Computed values

compound, case, method, remark, result
gas-phase reaction AsCl2(SH) → AsCl2 + SH, -, a collision-limit estimate on PBE0-D3(BJ), not checked against measurements, log10 of the upper limit to the high-pressure-limit rate constant (s⁻¹) at 200 °C -9.7; log10 of the upper limit to the high-pressure-limit rate constant (s⁻¹) at 300 °C -5.1; log10 of the upper limit to the high-pressure-limit rate constant (s⁻¹) at 400 °C -1.8
gas-phase reaction SiH2I2 → SiH2I + I, -, a collision-limit estimate on PBE0-D3(BJ), not checked against measurements, log10 of the upper limit to the high-pressure-limit rate constant (s⁻¹) at 200 °C -15.4; log10 of the upper limit to the high-pressure-limit rate constant (s⁻¹) at 300 °C -9.8; log10 of the upper limit to the high-pressure-limit rate constant (s⁻¹) at 400 °C -5.8
gas-phase reaction Zn(NEt2)2 → Zn(NEt2) + NEt2, -, a collision-limit estimate on PBE0-D3(BJ), not checked against measurements, log10 of the upper limit to the high-pressure-limit rate constant (s⁻¹) at 200 °C -11.4; log10 of the upper limit to the high-pressure-limit rate constant (s⁻¹) at 300 °C -5.8; log10 of the upper limit to the high-pressure-limit rate constant (s⁻¹) at 400 °C -1.9
the gas-phase reaction Ti(OMe)4 → Ti(OMe)3 + OMe, -, a collision-limit estimate on ωB97M(2)//PBE0-D3(BJ), not checked against measurements, log10 of the upper limit to the high-pressure-limit rate constant (s⁻¹) at 200 °C -22.4; log10 of the upper limit to the high-pressure-limit rate constant (s⁻¹) at 300 °C -14.9; log10 of the upper limit to the high-pressure-limit rate constant (s⁻¹) at 400 °C -9.5
the gas-phase reaction PH2Et → PH2 + Et, -, a collision-limit estimate on ωB97M-V//PBE0-D3(BJ), not checked against measurements, log10 of the upper limit to the high-pressure-limit rate constant (s⁻¹) at 200 °C -13.2; log10 of the upper limit to the high-pressure-limit rate constant (s⁻¹) at 300 °C -7.6; log10 of the upper limit to the high-pressure-limit rate constant (s⁻¹) at 400 °C -3.6
gas-phase reaction PH2(vinyl) → PH2 + vinyl, -, a collision-limit estimate on ωB97M-V//PBE0-D3(BJ), not checked against measurements, log10 of the upper limit to the high-pressure-limit rate constant (s⁻¹) at 200 °C -19.2; log10 of the upper limit to the high-pressure-limit rate constant (s⁻¹) at 300 °C -12.6; log10 of the upper limit to the high-pressure-limit rate constant (s⁻¹) at 400 °C -8.0
gas-phase reaction MoO2(acac)2 → MoO(acac)2 + O, acac: acetylacetonato, a collision-limit estimate on r2SCAN-D4//PBE0-D3(BJ), not checked against measurements; a ground state's spin is unsure, log10 of the upper limit to the high-pressure-limit rate constant (s⁻¹) at 200 °C -46.8; log10 of the upper limit to the high-pressure-limit rate constant (s⁻¹) at 300 °C -35.7; log10 of the upper limit to the high-pressure-limit rate constant (s⁻¹) at 400 °C -27.8
gas-phase reaction Pd(allyl)(hfac) → Pd(allyl) + hfac, hfac: hexafluoroacetylacetonato, a collision-limit estimate on PBE0-D3(BJ), not checked against measurements, log10 of the upper limit to the high-pressure-limit rate constant (s⁻¹) at 200 °C -23.7; log10 of the upper limit to the high-pressure-limit rate constant (s⁻¹) at 300 °C -15.8; log10 of the upper limit to the high-pressure-limit rate constant (s⁻¹) at 400 °C -10.2
gas-phase reaction ZnHF → ZnH + F, -, a collision-limit estimate on r2SCAN-D4//PBE0-D3(BJ), not checked against measurements, log10 of the upper limit to the high-pressure-limit rate constant (s⁻¹) at 200 °C -41.9; log10 of the upper limit to the high-pressure-limit rate constant (s⁻¹) at 300 °C -31.7; log10 of the upper limit to the high-pressure-limit rate constant (s⁻¹) at 400 °C -24.5
gas-phase reaction RuH2(CO)4 → RuH2(CO)3 + CO, -, a collision-limit estimate on ωB97M-V//PBE0-D3(BJ), not checked against measurements, log10 of the upper limit to the high-pressure-limit rate constant (s⁻¹) at 200 °C 2.0; log10 of the upper limit to the high-pressure-limit rate constant (s⁻¹) at 300 °C 4.9; log10 of the upper limit to the high-pressure-limit rate constant (s⁻¹) at 400 °C 6.9
gas-phase reaction Mn(CF3)(CO)5 → Mn(CO)5 + CF3, -, a collision-limit estimate on ωB97M-V//PBE0-D3(BJ), not checked against measurements, log10 of the upper limit to the high-pressure-limit rate constant (s⁻¹) at 200 °C -9.7; log10 of the upper limit to the high-pressure-limit rate constant (s⁻¹) at 300 °C -4.8; log10 of the upper limit to the high-pressure-limit rate constant (s⁻¹) at 400 °C -1.4
gas-phase reaction LaCl2(OH) → LaCl2 + OH, -, a collision-limit estimate on CCSD(T)//PBE0-D3(BJ), not checked against measurements, log10 of the upper limit to the high-pressure-limit rate constant (s⁻¹) at 200 °C -41.8; log10 of the upper limit to the high-pressure-limit rate constant (s⁻¹) at 300 °C -31.6; log10 of the upper limit to the high-pressure-limit rate constant (s⁻¹) at 400 °C -24.4
gas-phase reaction TiH3 → TiH2 + H, -, a collision-limit estimate on r2SCAN-D4//PBE0-D3(BJ), not checked against measurements, log10 of the upper limit to the high-pressure-limit rate constant (s⁻¹) at 200 °C -11.1; log10 of the upper limit to the high-pressure-limit rate constant (s⁻¹) at 300 °C -6.3; log10 of the upper limit to the high-pressure-limit rate constant (s⁻¹) at 400 °C -2.9
the gas-phase reaction MoOCl4 → MoOCl3 + Cl, -, a collision-limit estimate on PBE0-D3(BJ), not checked against measurements, log10 of the upper limit to the high-pressure-limit rate constant (s⁻¹) at 200 °C -4.1; log10 of the upper limit to the high-pressure-limit rate constant (s⁻¹) at 300 °C -0.3; log10 of the upper limit to the high-pressure-limit rate constant (s⁻¹) at 400 °C 2.4
gas-phase reaction ZrCl3(OEt) → ZrCl2(OEt) + Cl, -, a collision-limit estimate on ωB97M(2)//PBE0-D3(BJ), not checked against measurements, log10 of the upper limit to the high-pressure-limit rate constant (s⁻¹) at 200 °C -35.8; log10 of the upper limit to the high-pressure-limit rate constant (s⁻¹) at 300 °C -26.4; log10 of the upper limit to the high-pressure-limit rate constant (s⁻¹) at 400 °C -19.9
the gas-phase reaction AlMe3(CO) → AlMe3 + CO, -, a collision-limit estimate on CCSD(T)//PBE0-D3(BJ), not checked against measurements; at the collision or kT/h limit, log10 of the upper limit to the high-pressure-limit rate constant (s⁻¹) at 200 °C 13.0
gas-phase reaction Zn(tBu)Cl → ZnCl + tBu, -, a collision-limit estimate on CCSD(T)//PBE0-D3(BJ), not checked against measurements, log10 of the upper limit to the high-pressure-limit rate constant (s⁻¹) at 200 °C -11.6; log10 of the upper limit to the high-pressure-limit rate constant (s⁻¹) at 300 °C -6.2; log10 of the upper limit to the high-pressure-limit rate constant (s⁻¹) at 400 °C -2.4
gas-phase reaction As(OEt)3 → As(OEt)2 + OEt, -, a collision-limit estimate on CCSD(T)//PBE0-D3(BJ), not checked against measurements, log10 of the upper limit to the high-pressure-limit rate constant (s⁻¹) at 200 °C -16.1; log10 of the upper limit to the high-pressure-limit rate constant (s⁻¹) at 300 °C -9.7; log10 of the upper limit to the high-pressure-limit rate constant (s⁻¹) at 400 °C -5.2
gas-phase reaction Y(NHtBu)3 → Y(NHtBu)2 + NHtBu, -, a collision-limit estimate on ωB97M-V//PBE0-D3(BJ), not checked against measurements, log10 of the upper limit to the high-pressure-limit rate constant (s⁻¹) at 200 °C -22.2; log10 of the upper limit to the high-pressure-limit rate constant (s⁻¹) at 300 °C -14.6; log10 of the upper limit to the high-pressure-limit rate constant (s⁻¹) at 400 °C -9.3
the gas-phase reaction BiMe2Br → BiMe2 + Br, -, a collision-limit estimate on CCSD(T)//PBE0-D3(BJ), not checked against measurements, log10 of the upper limit to the high-pressure-limit rate constant (s⁻¹) at 200 °C -14.1; log10 of the upper limit to the high-pressure-limit rate constant (s⁻¹) at 300 °C -8.9; log10 of the upper limit to the high-pressure-limit rate constant (s⁻¹) at 400 °C -5.2
gas-phase reaction ZrCl3I → ZrCl2I + Cl, -, a collision-limit estimate on ωB97M(2)//PBE0-D3(BJ), not checked against measurements, log10 of the upper limit to the high-pressure-limit rate constant (s⁻¹) at 200 °C -34.8; log10 of the upper limit to the high-pressure-limit rate constant (s⁻¹) at 300 °C -25.8; log10 of the upper limit to the high-pressure-limit rate constant (s⁻¹) at 400 °C -19.4
gas-phase reaction ZnHEt → ZnEt + H, -, a collision-limit estimate on ωB97M(2)//PBE0-D3(BJ), not checked against measurements, log10 of the upper limit to the high-pressure-limit rate constant (s⁻¹) at 200 °C -19.6; log10 of the upper limit to the high-pressure-limit rate constant (s⁻¹) at 300 °C -13.3; log10 of the upper limit to the high-pressure-limit rate constant (s⁻¹) at 400 °C -8.8
gas-phase reaction Sn(OtBu)2 → Sn(OtBu) + OtBu, -, a collision-limit estimate on ωB97M(2)//PBE0-D3(BJ), not checked against measurements, log10 of the upper limit to the high-pressure-limit rate constant (s⁻¹) at 200 °C -19.3; log10 of the upper limit to the high-pressure-limit rate constant (s⁻¹) at 300 °C -12.4; log10 of the upper limit to the high-pressure-limit rate constant (s⁻¹) at 400 °C -7.6
gas-phase reaction Ta(vinyl)F4 → TaF4 + vinyl, -, a collision-limit estimate on ωB97M(2)//PBE0-D3(BJ), not checked against measurements, log10 of the upper limit to the high-pressure-limit rate constant (s⁻¹) at 200 °C -17.5; log10 of the upper limit to the high-pressure-limit rate constant (s⁻¹) at 300 °C -11.1; log10 of the upper limit to the high-pressure-limit rate constant (s⁻¹) at 400 °C -6.7
gas-phase reaction HfCl3(acac) → HfCl2(acac) + Cl, acac: acetylacetonato, a collision-limit estimate on ωB97M(2)//PBE0-D3(BJ), not checked against measurements, log10 of the upper limit to the high-pressure-limit rate constant (s⁻¹) at 200 °C -30.9; log10 of the upper limit to the high-pressure-limit rate constant (s⁻¹) at 300 °C -22.6; log10 of the upper limit to the high-pressure-limit rate constant (s⁻¹) at 400 °C -16.8
the gas-phase reaction SiH3(SMe) → SiH3 + SMe, -, a collision-limit estimate on PBE0-D3(BJ), not checked against measurements, log10 of the upper limit to the high-pressure-limit rate constant (s⁻¹) at 200 °C -19.6; log10 of the upper limit to the high-pressure-limit rate constant (s⁻¹) at 300 °C -13.1; log10 of the upper limit to the high-pressure-limit rate constant (s⁻¹) at 400 °C -8.5
gas-phase reaction Hf(OMe)3(OtBu) → Hf(OMe)3 + OtBu, -, a collision-limit estimate on PBE0-D3(BJ), not checked against measurements, log10 of the upper limit to the high-pressure-limit rate constant (s⁻¹) at 200 °C -31.2; log10 of the upper limit to the high-pressure-limit rate constant (s⁻¹) at 300 °C -22.0; log10 of the upper limit to the high-pressure-limit rate constant (s⁻¹) at 400 °C -15.5
gas-phase reaction AuMe3(NCMe) → AuMe3 + MeCN, NCMe: acetonitrile, a collision-limit estimate on CCSD(T)//PBE0-D3(BJ), not checked against measurements, log10 of the upper limit to the high-pressure-limit rate constant (s⁻¹) at 200 °C 8.1; log10 of the upper limit to the high-pressure-limit rate constant (s⁻¹) at 300 °C 9.7; log10 of the upper limit to the high-pressure-limit rate constant (s⁻¹) at 400 °C 10.8
gas-phase reaction InMe2(NC4H8) → InMe2 + NC4H8, NC4H8: pyrrolidino, a collision-limit estimate on r2SCAN-D4//PBE0-D3(BJ), not checked against measurements, log10 of the upper limit to the high-pressure-limit rate constant (s⁻¹) at 200 °C -6.0; log10 of the upper limit to the high-pressure-limit rate constant (s⁻¹) at 300 °C -1.5; log10 of the upper limit to the high-pressure-limit rate constant (s⁻¹) at 400 °C 1.7
gas-phase reaction SeMe(SMe) → SeMe + SMe, -, a collision-limit estimate on ωB97M(2)//PBE0-D3(BJ), not checked against measurements, log10 of the upper limit to the high-pressure-limit rate constant (s⁻¹) at 200 °C -8.5; log10 of the upper limit to the high-pressure-limit rate constant (s⁻¹) at 300 °C -4.0; log10 of the upper limit to the high-pressure-limit rate constant (s⁻¹) at 400 °C -0.8
gas-phase reaction BiCl2(NCO) → BiCl2 + NCO, -, a collision-limit estimate on ωB97M-V//PBE0-D3(BJ), not checked against measurements, log10 of the upper limit to the high-pressure-limit rate constant (s⁻¹) at 200 °C -12.7; log10 of the upper limit to the high-pressure-limit rate constant (s⁻¹) at 300 °C -7.3; log10 of the upper limit to the high-pressure-limit rate constant (s⁻¹) at 400 °C -3.5
gas-phase reaction [Ge(OH)2]2 → 2 Ge(OH)2, -, a collision-limit estimate on PBE0-D3(BJ), not checked against measurements, log10 of the upper limit to the high-pressure-limit rate constant (s⁻¹) at 200 °C 8.5; log10 of the upper limit to the high-pressure-limit rate constant (s⁻¹) at 300 °C 10.2; log10 of the upper limit to the high-pressure-limit rate constant (s⁻¹) at 400 °C 11.4